Calculated properties

Calculations on ZnAl2Te4 (space group I-4) (carriers: electrons) with derived from a calculation of masses (PBEsol's bands fitted to HSE06's, with spin-orbit coupling) yield a limited density-of-states mass of the electrons in HSE06 of 0.42 mₑ. Calculations on MoSeS (space group P-3m1, No. 164) with derived from a calculation of masses (PBEsol's bands fitted to HSE06's, without spin-orbit coupling) yield a limited density-of-states mass of the electrons in HSE06 of 2.27 mₑ. With derived from a calculation of masses (PBEsol's bands fitted to HSE06's, without spin-orbit coupling), we obtain for BaHI (space group P4/nmm, No. 129) (carriers: electrons) a limited density-of-states mass of the electrons in HSE06 of 0.49 mₑ.